TaNb3Ru4 (I4/mmm) | MACE-MPA-0 (machine-learned potential) | bulk modulus 209 GPa
MoNb2Si (P4_2/mmc, #131) | PET-OMat-S (machine-learned potential) | bulk modulus 197 GPa
Sn2Pd8Pt (Immm, #71) | MACE-MPA-0 (machine-learned potential) | bulk modulus 146 GPa
Ca3PClI2 (P4/mmm, #123) | WC | bulk modulus 37 GPa
CdZnMg4O6 (Pm, #6) | optPBE-vdW | bulk modulus 149 GPa
Cu2NiPt (I-4m2, #119) | EAM (force field) | bulk modulus 177 GPa
Sr3SiS (Imma) | MACE-MPA-0 (machine-learned potential) | bulk modulus 29 GPa
Cu2YMg2Ge2 (R-3m, #166) | MACE-MPA-0 (machine-learned potential) | bulk modulus 70 GPa
NiFe8Y2La (R3m, #160) | MACE-MPA-0 (machine-learned potential) | bulk modulus 108 GPa
Co2MgAs2 (Fmmm, #69) | DFT (PBEsol) | bulk modulus 121 GPa
Ti3MgO6 (R-3, #148) | DFT (PBEsol) | bulk modulus 155 GPa
Sn2AgSe3 (Immm, #71) | DFT (PBEsol) | bulk modulus 66 GPa